First-principles data

We ran r2SCAN+rVV10 on Sn3GeSe4 (space group Pm-3m) (remark: doubtful: the cell and its end members may not have kept one structure) and found that its mixing enthalpy with respect to Fm-3m SnSe and Fm-3m GeSe is 22.23 meV per atom.
When SnGe<sub>3</sub>Se<sub>4</sub> (space group #221) is calculated with HSE (remark: doubtful: it includes the strain energy of another functional's geometry), the mixing enthalpy with respect to Fm-3m SnSe and Fm-3m GeSe is -3.478 meV per atom.